First-principles data

Li2ZnSe2 [P3m1] by r²SCAN+rVV10 → mean Bader effective charge Q_B of Li 0.89 e, mean Bader effective charge Q_B of Zn 0.76 e, mean Bader effective charge Q_B of Se -1.27 e